At the r2SCAN on HSE06 geometries level, a vacancy–arsenic defect pair (VGa–AsGa) in GaAs (gallium arsenide) (charge -2, spin 1/2, about Cs symmetry, nucleus: As with 3 Ga at 2.43 to 2.44 Å, 7.84 Å from the atom with the most spin) (remark: rough, as it's sensitive to the k-mesh) shows an eQV_zz/h at the ⁷⁵As nucleus of -35.0 MHz.